{"compound": "SiC", "space_group": "P63mc", "system": "single Shockley stacking fault (4,2) on (0001), 6H polytype, Zhdanov numbers counted towards the Si face, with 10×10²⁰ free holes per cm³", "method": "PBEsol on r2SCAN geometries", "remark": "not checked against measurements", "fault energy per unit area [mJ/m²]": 2.5}